{"compound": "amorphous mixed oxide of indium, gallium and zinc in the atomic proportions 1:1:4", "system": "In atom (bonded to 5 O; 3.17 Å from the defect) at interstitial H (charge -1; as a hydroxyl; nearest metals Zn at 2.4 Å, Zn at 2.5 Å, Ga at 2.5 Å, Ga at 2.8 Å and In at 3.2 Å)", "method": "r2SCAN", "remark": "such values missed their lab check, which had only other elements; a learned potential made the glass; it may ionize in a larger cell; metals trap two of the electrons, and in HSE06 such forms are almost never as stable as charge +1; includes a lasting rearrangement of the glass", "QCC C_Q for In-115 [MHz]": 159, "ηQ": 0.10}
{"compound": "decomposition of surface-bound C2H2 to surface-bound CHC and hydrogen adatom on Mo(111)", "method": "harmonic transition-state theory on rev-vdW-DF2", "remark": "this method missed its lab check on barriers", "log10 kf(200 °C) in s⁻¹": 8.8, "log10 kf(300 °C) in s⁻¹": 9.6, "log10 kf(400 °C) in s⁻¹": 10.2, "log10(k_rev/s⁻¹) at 300 °C, per site at unit coverages": 5.7, "log10 of the reactive sticking probability at 300 °C": 0.0}
{"compound": "elementary step SiClN(CH3)2* + * → SiN(CH3)2* + Cl* on C54-TiSi2(111) with Si termination", "method": "rev-vdW-DF2", "remark": "not checked against measurements", "ΔE_rxn (species adsorbed separately) [eV]": 0.33}
{"compound": "interstitial O near the interface of amorphous HfO2 on amorphous In3GaZn2O8", "system": "5.8 Å into the amorphous In3GaZn2O8 from interface 2, bonded to 1 O at charge +2, bonded to 1 Ga + 2 In + 1 Zn at charge -2", "method": "HSE06", "remark": "one site in one model; the defect moves or rebonds away from this site", "net spin moment of the cell at charge -2 [μB]": 0.00, "nearest-neighbor distance of the O atom, to Ga, charge state -2 [Å]": 2.048, "Q(O) from IAO analysis, charge state -2 [e]": -0.89}
{"compound": "butanal adsorbed on hydroxylated monoclinic ZrO2(-111), with 4.5 bridging OH per nm²", "system": "undissociated, 0.75 molecules/nm²", "method": "RPBE-D3//r²SCAN+rVV10", "remark": "not checked against measurements; a bond of the surface opens", "E_ads (negative for stable adsorption) [eV]": -1.00}
{"compound": "bare Ge(100), with buckled dimers (p(2×2))", "system": "reaction HfCl3* → HfCl2* + Cl* (further dissociation; following HfCl4 → HfCl3* + Cl*; the grafted Hf is bonded to two Ge of the surface), 1.28 nm² cell", "method": "transition-state theory on rev-vdW-DF2//r²SCAN+rVV10", "remark": "not checked against measurements", "log₁₀ of the first-order rate constant for barrier crossing at 100 °C, in s⁻¹": -7.3, "log₁₀ of the first-order rate constant for barrier crossing at 200 °C, in s⁻¹": -3.0, "log₁₀ of the first-order rate constant for barrier crossing at 300 °C, in s⁻¹": -0.2, "log₁₀ of the first-order rate constant for barrier crossing at 400 °C, in s⁻¹": 1.8}
{"compound": "TiC", "space_group": "No. 225", "method": "r²SCAN+rVV10 on rescaled r²SCAN geometries", "formation energy [eV per atom]": -1.1, "observed": "formation enthalpy -0.9561 eV/atom (298 K)"}
{"compound": "the aqueous cleavage of the Sn-O bond of Sn(OH)3-OGa(OH)2(H2O) (a cluster model of an oxide of In, Ga, Zn or Sn, such as IGZO or ITO) by H2O2 (keeping its O-O bond)", "system": "3 further explicit waters, etchant at 1 mol/L, a path on which the metal first binds the new group", "method": "LC-ωPBE-D3(BJ)/SMD//B3LYP-D4", "remark": "this method missed its lab check; the change with temperature is unreliable; the metal has fewer neighbors than in many solids, so may react far more easily than its film; the metal may hold too few waters; ωB97M-V's barriers on metals are below measured ones; forms with a further bridge, which can be much lower, were left out", "log10(k_Eyring/s⁻¹) per bond at 80 °C with 1 mol/L etchant": 5.3}
{"compound": "AlRu", "space_group": "No. 221", "system": "fully relaxed (112)[-1-11] shear deformation", "method": "r2SCAN", "remark": "past the first instability in r2SCAN", "stiffness of the softest long-wavelength acoustic mode at a shear strain of 24.5% [GPa]": -16.1}
{"compound": "amorphous SiOCN with 11% H (modelled as Si40O40N18C10H14)", "system": "reaction Si-C + H2O → Si-OH + H-C of one molecule with one Si-C bond, mean over 3 typical bonds", "method": "r²SCAN on r²SCAN+rVV10 geometries", "remark": "the same calculation in r2SCAN+rVV10 missed its lab check on reaction energies; the glass is a bond-switching model", "product-state energy with the free molecule plus empty glass as the zero of energy (negative = more stable) [eV]": 0.04}
{"compound": "2H-AlN", "system": "substitutional B on the N site, defects of charge -2 at 1×10²⁰ cm⁻³, no scattering by free electrons or holes, mean over crystal directions", "method": "HSE06 (partly with r²SCAN force constants) + T-matrix and Boltzmann transport", "remark": "the same calculation in r2SCAN missed its lab check on dopants that give free carriers; the defect's scattering is probably a little low; the change in the bonds probably reaches beyond the atoms calculated", "κL (300 K, defect IFC perturbation only) [W/mK]": 186}
{"compound": "GaAs", "space_group": "F-43m", "system": "Sb on Ga's site at the antiphase boundary on (110), after sliding sideways from the ideal structure, charge 0", "method": "HSE06 on r²SCAN geometries (VASP)", "remark": "not checked against measurements; the reference site may not be converged", "segregation energy at the site closest to the fault plane (negative = bound) [eV]": -0.588}
{"compound": "aqueous [Ga(C3H4N2)(OH)(H2O)4]²⁺ ion", "system": "octahedral, singlet, ligand bound by 1 ring N, protonated at ring N; ligand, in any protonation state: imidazole", "method": "ωB97M-V/SMD//B3LYP-D4 with no outer waters", "IAO partial charge of Ga [e]": 1.32, "intrinsic atomic orbital charge on the imidazole ligand [e]": 0.36, "average IAO charge per water ligand [e]": 0.22, "sum of IAO atomic charges over the OH ligand [e]": -0.55, "max q_IAO(H) [e]": 0.446}
{"compound": "ZnZr", "space_group": "No. 221", "method": "r²SCAN+rVV10//rev-vdW-DF2", "remark": "not checked against measurements", "harmonic-level free energy change on formation from the elements at 200 °C [eV per atom]": -0.313, "harmonic-level free energy change on formation from the elements at 300 °C [eV per atom]": -0.308, "harmonic-level free energy change on formation from the elements at 400 °C [eV per atom]": -0.303}
{"compound": "β-Si3N4(0001) with 6.0 F and 6.0 NH per nm²", "system": "C atom (in C4H10AlO; bonded to 3 H and Al) of reacted AlMe2(OiPr) (split into C4H10AlFO (with F from the slab, on F) and CH3 (on Si)), coverage 0.67 per nm²", "method": "r²SCAN+rVV10", "remark": "other products may be lower", "d_min(C–H) [Å]": 1.09, "maximum C–H bond length [Å]": 1.10, "C-Al bond distance [Å]": 1.94, "Δz above the uppermost heavy atom of the adsorbate-free surface [Å]": 2.5}
{"compound": "the reaction Ta(C2H5)(CH3)3Cl* → Ta(C2H4)(CH3)3Cl* + H* on Al-terminated Al3Ta(110)", "method": "harmonic transition-state theory on RPBE//rev-vdW-DF2", "remark": "the barrier may be far too high, as the path may not begin at the reactant's lowest pose; further bonds break past the saddle", "log10 kf(200 °C) in s⁻¹": 4.4, "log10 kf(300 °C) in s⁻¹": 5.8, "log10 kf(400 °C) in s⁻¹": 6.9, "log10(k_rev/s⁻¹) at 300 °C, per site at unit coverages": 7.8}
{"compound": "Ne + I system (two neutral atoms in free space)", "system": "sign convention: + for a positive I end, state: lowest found", "method": "scalar-relativistic r²SCAN", "electric dipole moment μ(r = 0.2 Å) [D]": 3.75, "electric dipole moment μ(r = 0.25 Å) [D]": 2.79, "electric dipole moment μ(r = 0.3 Å) [D]": 3.13, "electric dipole moment μ(r = 0.35 Å) [D]": 1.52, "electric dipole moment μ(r = 0.4 Å) [D]": -1.50, "electric dipole moment μ(r = 0.45 Å) [D]": -0.96}
{"compound": "B2* → 2 B* on Si-terminated PtSi(011) (b < a < c setting)", "method": "RPBE//rev-vdW-DF2", "remark": "not checked against measurements", "ΔE_rxn (species adsorbed separately) [eV]": 0.49}
{"compound": "ScAl3", "space_group": "No. 221", "system": "randomly placed Sc atoms on Al sites, Al-site fraction 4%, overall site fraction 2.9/100", "method": "PBEsol", "N(EF) [states/(eV atom)]": 0.41}
{"compound": "free-standing 1T-SnSe2 monolayer with Ge at the Sn site", "method": "rev-vdW-DF2", "remark": "not checked against measurements", "formation energy when neutral (from diamond-structure Ge and α-Sn) [eV]": 0.77}
{"compound": "surface reaction Al(N(CH3)2)(acac)(ads) → Al(N(CH3)2)(ads) + acac(ads) on NiAl(110) with Al/Ni termination", "system": "acac: acetylacetonate", "method": "rev-vdW-DF2", "Al-O separation at the saddle point for the dissociating bond [Å]": 2.59, "abs(ν_imag) at the TS, rigid slab [cm^-1]": 137, "net charge on the adsorbate at the saddle point (Bader partitioning) [e]": -0.15, "ZPE(TS) − ZPE(reactant state) [eV]": -0.10}
{"compound": "LiF(100)", "system": "reaction Li* + F* + CH3OH(g) → Li(OCH3)* + HF(g) at a top Li atom (originally bonded to 5 F), 1.18 nm² cell", "method": "RPBE//r²SCAN+rVV10", "remark": "not checked against measurements", "energy change on ligand uptake [eV]": 1.26}
{"compound": "F-covered monoclinic HfO2(-111), 18.3 F atoms/nm²", "system": "reaction Hf* + 4 F* + CH4(g) → Hf vacancy + HfF3(CH3)(g) + HF(g) at a top Hf atom (originally bonded to already come out onto the surface, 6.3 Å from its site, and has 6 F), on a reconstructed surface, cell area 1.31 nm²", "method": "r²SCAN+rVV10", "remark": "this method missed its lab check on which materials etch; the surface has many rebuilt forms, and lower ones may exist; the surface is metastable, as it has a lower form", "energy of the overall reaction per atom removed [eV]": 5.13}
{"compound": "methylated amorphous SiO2 (a model of SiOCH), with 2.8 Si-CH3 and 1.4 OH per nm²", "system": "reaction O-H* + Mo(NMe2)4 → O-Mo(NMe2)3* + HNMe2 (Mo(NMe2)4 = tetrakis(dimethylamido)molybdenum), 1.45 nm² cell, gas at 10 Pa", "method": "transition-state theory on ωB97M-V//r²SCAN+rVV10", "remark": "r2SCAN+rVV10 missed its lab check on sticking probabilities; one patch of a glass that a learned potential made; the slab may have a lower form", "Arrhenius activation energy of the reaction from the adsorbed state at 250 °C [eV]": 0.07, "log10 of the rate constant from the adsorbed state in s⁻¹ at 250 °C": 11.4, "log10 of the reactive uptake coefficient at 250 °C": 0.0}